{"formula": "amorphous InGaZnO4 quenched at 270 K/ps", "case": "O atom (bonded to 1 In, 1 Ga and 1 Zn at 1.82 to 2.04 Å), defect-free, quenched sample 6", "xc": "r2SCAN with semicore states", "remark": "such values missed their lab check; a learned potential made the glass", "¹⁷O NMR quadrupolar coupling parameter C_Q [MHz]": 5.24}